Simulation summary

When monoclinic HfZr₃Mo₂Si₄ (Cm, monoclinic) is calculated with PET-OMat-S (machine-learned potential), the volume per atom is 17.1 Å3/atom.